Computed values

## H/Si(110) at a coverage of one H on every top-layer Si atom, etch step (*Si)(*SiH)2SiH + HF(g) → (*Si)(*SiH)2SiF + H2(g) (HF replacing H), lateral cell size: 1.25 nm²
rev-vdW-DF2//r2SCAN+rVV10 results
remark: r2SCAN+rVV10 missed its lab check on barriers
activation barrier relative to the adsorbed reactants: 1.27 eV
energy of the transition state with respect to the infinitely separated reactants: 1.15 eV
reverse barrier from the adsorbed products: 2.17 eV

## Si(110) with H termination away from the reaction site, reaction Ge2H6(g) → GeH3* + GeH3* (dissociative adsorption) at two bonded surface atoms (bare Ge and bare Ge), 1.25 nm² simulation cell
HSE06-D3(BJ)//r2SCAN+rVV10 with a CCSD(T) cluster correction results
remark: r2SCAN+rVV10 missed its lab check on barriers
activation barrier relative to the adsorbed state: 0.86 eV
E_TS − E(separated reactants): 0.37 eV
overall energy barrier (largest rise from any state to a later one): 0.86 eV

## β-Si3N4(0001) with 6.0 OH and 6.0 NH per nm², carrying the product of O-H* + MoO2Br2 → O-MoO2Br* + HBr, reaction MoO2Br* + H2 → MoHO2* + HBr, 1.50 nm² periodic slab model
optB88-vdW//r2SCAN+rVV10 results
remark: not checked against measurements; the reference surface relaxed to a lower form; the slab has a lower form
activation energy from the adsorbed state: 1.52 eV
energy of the transition state with respect to the separated reactants: 1.42 eV
ΔE_rxn (separated reactants → adsorbed products): 1.20 eV
overall energy change of reaction from isolated reactants to isolated products: 1.54 eV
desorption energy E_des of the gas-phase product: 0.34 eV

## hydroxylated m-HfO2(-111) with 2.3 terminal and 2.3 bridging OH groups per nm², reaction O-H* + TiCl4 → O-TiCl3* + HCl (first ligand exchange), 1.31 nm² simulation cell
ωB97M-V//r2SCAN+rVV10 results
remark: r2SCAN+rVV10 missed its lab check on barriers; a lower path may exist
activation barrier relative to the adsorbed state: 0.55 eV
E_TS − E(separated reactants): -1.43 eV
reverse barrier from the adsorbed products: 0.84 eV

## bare TiN(100), reaction HfCpCl3 → Hf(C5H5)Cl2* + Cl* (HfCpCl3 = trichloro(cyclopentadienyl)hafnium), 1.16 nm² cell
rev-vdW-DF2//r2SCAN+rVV10 results
remark: r2SCAN+rVV10 missed its lab check on barriers
activation energy from the adsorbed state: 0.50 eV
energy of the transition state with respect to the separated reactants: -1.76 eV

## adsorbate-free Ge(001)-(2×1), reaction H2O(g) → OH* + H* (dissociative adsorption) at the two atoms of one dimer (bare Ge and bare Ge), 2.56 nm² simulation cell
HSE06-D3(BJ)//r2SCAN+rVV10 results
remark: r2SCAN+rVV10 missed its lab check on barriers
activation barrier relative to the adsorbed state: 0.94 eV
E_TS − E(separated reactants): 0.37 eV
E_a,rev: 1.47 eV

## bare Mo(110), reaction NMe3 → C3H8N* + H* (by C-H scission; NMe3 = trimethylamine), 1.12 nm² cell
r2SCAN+rVV10 results
remark: this method missed its lab check on barriers
activation energy from the adsorbed state: 0.62 eV
energy of the transition state with respect to the separated reactants: -0.73 eV

## amorphous SiO2 with 4.1 OH/nm², reaction O-H* + AlMe2(OiPr) → O-AlMe(OiPr)* + CH4 (AlMe2(OiPr) = isopropoxodimethylaluminium), 1.45 nm² periodic slab model
ωB97M-V//r2SCAN+rVV10 results
remark: r2SCAN+rVV10 missed its lab check on barriers; one patch of a glass that a learned potential made; the adsorbed and transition states count from slightly different forms of the surface; the slab has a lower form
activation energy from the adsorbed state: 0.81 eV